Computed values

[PET-OMAD-S (machine-learned potential)] SnSiO4 in P2/c: bulk modulus = 231 GPa